First-principles data

The reaction [C2H3O2]* + Ru(EtCp)2 → EtCp* + [C2H3O2]Ru(EtCp)* (Ru(EtCp)2 = bis(ethylcyclopentadienyl)ruthenium) at a full inhibitor layer of acetic acid (bound by AcOH → C2H3O2* + ½ H2; 7.6 per nm²), less one molecule per cell, on bare Ru(0001) (1.57 nm² cell) was studied in rev-vdW-DF2//r²SCAN+rVV10 (remark: not checked against measurements; from a constrained structure, not a true saddle), where its apparent barrier (transition state vs. separated reactants) equals 4.39 eV and its activation barrier relative to the adsorbed state equals 4.92 eV.
The reaction O-H* + PCl3 → O-PCl2* + HCl on amorphous SiO2 with 4.1×10¹⁴ OH/cm² (in-plane cell area 1.45 nm²) was studied in ωB97M-V//r²SCAN+rVV10 with a CCSD(T) cluster correction (remark: r2SCAN+rVV10 missed its lab check on barriers; one patch of a glass that a learned potential made; the slab has a lower form), where its apparent barrier (transition state vs. separated reactants) equals 1.02 eV.
Within optB88-vdW//r²SCAN+rVV10, the reaction [C4H9S]* + Hf(NMe2)4 → NMe2* + [C4H9S]Hf(NMe2)3 (Hf(NMe2)4 = tetrakis(dimethylamido)hafnium) at a full inhibitor layer of butanethiol (bound by BuSH → C4H9S* + ½ H2; 6.1 per nm²), less one molecule per cell, on bare Cu(111) (1.48 nm² cell) (remark: not checked against measurements; a surface atom is drawn up, over an unknown barrier; an inhibitor lifts off the surface, over an unknown barrier; from a constrained structure, not a true saddle) is found to have an apparent barrier (transition state vs. separated reactants) of 2.00 eV and an activation barrier relative to the adsorbed state of 2.94 eV.
The reaction Si-C + H2 → Si-H + H-C of one molecule with one Si-C bond in hydrogenated amorphous silicon carbide (SiC:H) with 42% H (modelled as Si40C44H60) (at one 1.97 Å bond picked for a low transition state, with the attacked Si bonded to 3 C and 1 Si, and the leaving C to 2 H and 2 Si at angles of 103°, 110° and 130° to the bond) was studied in rev-vdW-DF2 on r²SCAN+rVV10 geometries (remark: barely checked against measurements; the glass is a bond-switching model; other bonds change too; probably about 0.2 eV too low, to judge by coupled cluster on molecules), where its ETS (vs. free gas + empty glass) equals 2.00 eV and its ΔE‡ relative to the molecule's lowest minimum beside the bond equals 1.21 eV.
The reaction Mo(cht)(CO)3 → Mo(cht)(CO)2* + CO* (Mo(cht)(CO)3 = tricarbonyl(cycloheptatriene)molybdenum) at a full inhibitor layer of acetylacetone (enol) (bound by Hacac → C5H7O2* + ½ H2; 2.7 per nm²) on bare W(110) slab (in-plane cell area 1.48 nm²) was studied in r²SCAN+rVV10 (remark: not checked against measurements; from a constrained structure, not a true saddle; other bonds change too; the top may be a constrained point on the way into the layer), where its apparent barrier (transition state vs. separated reactants) equals 1.32 eV and its change in transition-state energy due to the inhibitor (inhibited − uninhibited, most favorable site on each) equals 7.39 eV.
Within r²SCAN+rVV10, the reaction C6H6N* + H2 → aniline + H* at a full inhibitor layer of aniline (bound by aniline → C6H6N* + ½ H2; 2.0 per nm²) on bare Co(0001) slab (in-plane cell area 1.47 nm²) (remark: this method missed its lab check on layers' densities and losses) is found to have an apparent barrier (transition state vs. separated reactants) of 0.36 eV, a max ΔE‡ from a minimum on the path of 0.35 eV, an energy of the adsorbed products relative to the separated reactants of -0.85 eV, a ΔE_rxn (separated reactants → separated products) of 0.44 eV and a ΔE_des (gaseous product) of 1.29 eV.
Within rev-vdW-DF2//r²SCAN+rVV10, the reaction Mo(CO)6 → Mo(CO)5* + CO at a full inhibitor layer of butylamine (bound by BuNH2 + OH* → C4H10N* + H2O; 3.6 per nm²), less one molecule per cell, on amorphous Al2O3 with 7.2 OH per nm² (1.11 nm² cell) (remark: not checked against measurements; an unconfirmed saddle; one patch of a glass that a learned potential made; the slab has a lower form) is found to have an apparent barrier (transition state vs. separated reactants) of 0.61 eV and an activation barrier relative to the adsorbed state of 1.14 eV.
The reaction O-H* + Hf(MeCp)2Me2 → O-Hf(MeCp)Me2* + MeCpH (Hf(MeCp)2Me2 = dimethylbis(methylcyclopentadienyl)hafnium) at a full inhibitor layer of aniline (bound by aniline + OH* → C6H6N* + H2O; 4.2 per nm²), less one molecule per cell, on amorphous HfO2 with 6.7×10¹⁴ OH/cm² (in-plane cell area 1.19 nm²) was studied in r²SCAN+rVV10 (remark: not checked against measurements; a surface atom is drawn up, over an unknown barrier; an unconfirmed saddle; one patch of a glass that a learned potential made), where its apparent barrier (transition state vs. separated reactants) equals 2.25 eV, its activation barrier relative to the adsorbed state equals 3.09 eV and its change in transition-state energy due to the inhibitor (inhibited − uninhibited, most favorable site on each) equals 2.30 eV.
The reaction O-H* + Hf(NMe2)4 → O-Hf(NMe2)3* + HNMe2 (Hf(NMe2)4 = tetrakis(dimethylamido)hafnium) at a full inhibitor layer of (dimethylamino)trimethylsilane (bound by SiMe3(NMe2) + H* → SiC3H9* + C2H7N; 3.4 per nm²) on amorphous InGaZnO4 with 6.9×10¹⁴ OH/cm² (in-plane cell area 1.16 nm²) was studied in r²SCAN+rVV10 (remark: not checked against measurements; a surface atom is drawn up, over an unknown barrier; an unconfirmed saddle; one patch of a glass that a learned potential made; the slab has a lower form), where its apparent barrier (transition state vs. separated reactants) equals 1.84 eV, its activation barrier relative to the adsorbed state equals 2.45 eV and its change in transition-state energy due to the inhibitor (inhibited − uninhibited, most favorable site on each) equals 3.82 eV.
Within rev-vdW-DF2 on r²SCAN+rVV10 geometries, the reaction Al-N + NH3 → Al-NH2 + H-N of one molecule with one Al-N bond in AlN in the amorphous state (at one 1.86 Å bond picked for a low product, with the attacked Al bonded to 4 N, and the leaving N to 4 Al at angles of 94°, 101° and 139° to the bond) (remark: barely checked against measurements; a learned potential made the glass; other bonds change too; probably about 0.2 eV too low, to judge by coupled cluster on molecules; the search is unsure in glasses with a metal; the attacked bond doesn't fully break; includes a lasting rearrangement of the glass) is found to have an ETS (vs. free gas + empty glass) of 1.19 eV.
The reaction [C2H3O2]* + MoOF4 → F* + [C2H3O2]MoOF3* at a full inhibitor layer of acetic acid (bound by AcOH → C2H3O2* + ½ H2; 5.6 per nm²) on clean (100) surface of TiN (in-plane cell area 1.78 nm²) was studied in rev-vdW-DF2//r²SCAN+rVV10 (remark: not checked against measurements), where its apparent barrier (transition state vs. separated reactants) equals -0.32 eV and its energy of the adsorbed products relative to the separated reactants equals -0.86 eV.
The reaction [C2H3O2]* + RuCp2 → C5H5* + [C2H3O2]Ru(C5H5) (RuCp2 = bis(cyclopentadienyl)ruthenium) at a full inhibitor layer of acetic acid (bound by AcOH + NH2* → C2H3O2* + NH3; 4.3 per nm²) on NH2/NH-terminated amorphous Si3N4 (4.3 NH2/nm², 4.3 NH/nm²) (in-plane cell area 1.16 nm²) was studied in r²SCAN+rVV10 (remark: not checked against measurements; from a constrained structure, not a true saddle; its edge-sharing tetrahedra may be unusually reactive; one patch of a glass that a learned potential made; the slab has a lower form), where its apparent barrier (transition state vs. separated reactants) equals 4.09 eV and its activation barrier relative to the adsorbed state equals 4.86 eV.
The reaction Mo(cht)(CO)3 → C10H7MoO3* + H* (by C-H scission; Mo(cht)(CO)3 = tricarbonyl(cycloheptatriene)molybdenum) on bare Pt(111) slab (in-plane cell area 1.07 nm²) was studied in optB88-vdW//r²SCAN+rVV10 (remark: r2SCAN+rVV10 missed its lab check on barriers; crowded by its periodic images; its electronic state is in doubt), where its apparent barrier (transition state vs. separated reactants) equals -2.21 eV.
Within rev-vdW-DF2//r²SCAN+rVV10, the reaction MoCl5 → MoCl4* + Cl* at a full inhibitor layer of butyl(dimethylamino)dimethylsilane (bound by SiMe2(nBu)(NMe2) → SiC8H20N* + ½ H2; 2.0 per nm²), less one molecule per cell, on bare Mo(110) slab (in-plane cell area 1.54 nm²) (remark: not checked against measurements; from a constrained structure, not a true saddle; its electronic state is in doubt) is found to have an apparent barrier (transition state vs. separated reactants) of -6.18 eV and an activation barrier relative to the adsorbed state of 0.07 eV.
Within r²SCAN on r²SCAN+rVV10 geometries, the reaction Si-H + H2O → Si-OH + H2 of one molecule with one Si-H bond in hydrogenated amorphous silicon, with 10% H (modelled as H12Si108) (at one 1.49 Å bond picked as typical, with the attacked Si bonded to H at 1.49, H at 1.49, Si at 2.30 and Si at 2.30 Å, and the leaving H to 1 Si) (remark: barely checked against measurements; a learned potential made the glass; some cells of the glass have a lower form; probably about 0.2 eV too low, to judge by coupled cluster on molecules) is found to have an ETS (vs. free gas + empty glass) of 1.83 eV.
The reaction Ge-O + H2O → Ge-OH + H-O of one molecule with one Ge-O bond in GeO2 in the amorphous state (one typical bond, r = 1.76 Å, θ(Ge–O–Ge) = 126°, nearest neighbors of attacked Ge: 4 O, of leaving O: 2 Ge) was studied in r²SCAN+rVV10 (remark: barely checked against measurements; a learned potential made the glass; probably about 0.2 eV too low, to judge by coupled cluster on molecules; the highest of 2 saddles), where its ETS (vs. free gas + empty glass) equals 0.70 eV.
Within rev-vdW-DF2//r²SCAN+rVV10, the reaction O-H* + Ru(tmm)(CO)3 → O-Ru(CO)3(tmm·H)* (Ru(tmm)(CO)3 = tricarbonyl(trimethylenemethane)ruthenium) at a full inhibitor layer of 3-hexyne (bound by hexyne + H* → C6H11*; 2.7 per nm²), less one molecule per cell, on amorphous TiO2 with 4.1×10¹⁴ OH/cm² (in-plane cell area 1.46 nm²) (remark: not checked against measurements; one patch of a glass that a learned potential made) is found to have an apparent barrier (transition state vs. separated reactants) of 0.62 eV, an activation barrier relative to the adsorbed state of 1.19 eV, a change in transition-state energy due to the inhibitor (inhibited − uninhibited, most favorable site on each) of 0.27 eV and an energy of the adsorbed products relative to the separated reactants of -0.56 eV.
The reaction Hf-N + H2O → Hf-OH + H-N of one molecule with one Hf-N bond in Hf2Si2O5N2 in the amorphous state (at one 2.08 Å bond picked for a low transition state and for a low product, with the attacked Hf bonded to 3 N and 2 O, and the leaving N to 1 Si and 2 Hf at angles of 97° and 117° to the bond) was studied in r²SCAN+rVV10 (remark: barely checked against measurements; a learned potential made the glass; other bonds change too; probably about 0.2 eV too low, to judge by coupled cluster on molecules; the search is unsure in glasses with a metal; the attacked bond doesn't fully break), where its ETS (vs. free gas + empty glass) equals -0.72 eV.
Within rev-vdW-DF2 on r²SCAN+rVV10 geometries, the reaction Si-CH3 + H2 → Si-H + CH4 of one molecule with one Si-CH3 bond in carbon-doped oxide (SiCOH) with one CH3 for every three Si (amorphous Si30C10O55H30 model) (at one 1.83 Å Si–C linkage selected for a low-energy final state, target Si bonded to 3 O and 1 C, leaving C to 3 H and 1 Si, with Si–C–X angles of 110°, 111° and 112°) (remark: barely checked against measurements; the glass is a bond-switching model; other bonds change too; probably about 0.2 eV too low, to judge by coupled cluster on molecules) is found to have an ETS (vs. free gas + empty glass) of 2.75 eV and a ΔE‡ relative to the molecule's lowest minimum beside the bond of 2.50 eV.
The reaction Si-H + H2 → Si-H + H2 of one molecule with one Si-H bond in hydrogenated amorphous silicon carbonitride (SiCN:H) with 39% H (modelled as Si36N22C28H54) (at one 1.48 Å bond picked as typical, with the attacked Si bonded to 1 H, 1 N and 2 C, and the leaving H to 1 Si) was studied in rev-vdW-DF2 on r²SCAN+rVV10 geometries (remark: barely checked against measurements; the glass is a bond-switching model; other bonds change too; probably about 0.2 eV too low, to judge by coupled cluster on molecules), where its ETS (vs. free gas + empty glass) equals 2.51 eV and its ΔE‡ relative to the molecule's lowest minimum beside the bond equals 2.67 eV.
Within r²SCAN+rVV10, the reaction Si-O + H2 → Si-H + H-O of one molecule with one Si-O bond in fluorine-doped silicate glass (SiOF) with 7 at% F (Si36F8O68 supercell) (averaged over 3 representative bonds) (remark: barely checked against measurements; the glass is a bond-switching model; probably about 0.2 eV too low, to judge by coupled cluster on molecules; at some sites a higher saddle may lie on the way) is found to have an ETS (vs. free gas + empty glass) of 2.65 eV and a ΔE‡ relative to the molecule's lowest minimum beside the bond of 2.77 eV.
The reaction Si-N + NH3 → Si-NH2 + H-N of one molecule with one Si-N bond in silicon-rich amorphous SiN:H containing 13 at.% hydrogen (modeled as Si52N56H16) (at one 1.83 Å bond picked for a low product, with the attacked Si bonded to 3 N and 1 Si, and the leaving N to 3 Si at angles of 114° and 125° to the bond) was studied in rev-vdW-DF2 on r²SCAN+rVV10 geometries (remark: barely checked against measurements; the glass is a bond-switching model; probably about 0.2 eV too low, to judge by coupled cluster on molecules), where its ETS (vs. free gas + empty glass) equals 0.80 eV and its ΔE‡ relative to the molecule's lowest minimum beside the bond equals 1.31 eV.
The reaction Si-CH3 + HCl → Si-Cl + CH4 of one molecule with one Si-CH3 bond in organosilicate glass (SiCOH) with one methyl group to each Si (modelled as Si22C22O33H66) (at one 1.84 Å bond picked as typical, with the attacked Si bonded to 3 O and 1 C, and the leaving C to 3 H and 1 Si at angles of 111°, 111° and 111° to the bond) was studied in rev-vdW-DF2 on r²SCAN+rVV10 geometries (remark: barely checked against measurements; the glass is a bond-switching model; probably about 0.2 eV too low, to judge by coupled cluster on molecules), where its ETS (vs. free gas + empty glass) equals 1.58 eV and its ΔE‡ relative to the molecule's lowest minimum beside the bond equals 2.08 eV.
The reaction O-H* + MoCl5 → O-MoCl4* + HCl at a full inhibitor layer of acetic acid (bound by AcOH + OH* → C2H3O2* + H2O; 4.5 per nm²), less one molecule per cell, on monoclinic ZrO2(-111), hydroxylated (4.5 bridging OH per nm²) (in-plane cell area 1.33 nm²) was studied in optB88-vdW//r²SCAN+rVV10 (remark: not checked against measurements; an unconfirmed saddle), where its apparent barrier (transition state vs. separated reactants) equals -0.47 eV, its activation barrier relative to the adsorbed state equals 0.65 eV and its change in transition-state energy due to the inhibitor (inhibited − uninhibited, most favorable site on each) equals 1.41 eV.
The ligand transfer O* + NbF5 → O-NbF4* + F*, which hands F to a top Cu atom (originally bonded to 1 O) on adsorbate-free Cu2O(111) (1.24 nm² slab cell) was studied in HSE06-D3(BJ)//r²SCAN+rVV10 (remark: not checked against measurements; a higher saddle may lie on the way; a lower path may exist; a spin crossing wasn't calculated; much of the barrier may be the way back from a partly reacted state), where its energy of the transition state relative to the isolated reactants equals -0.82 eV and its activation barrier in the reverse direction equals -0.03 eV.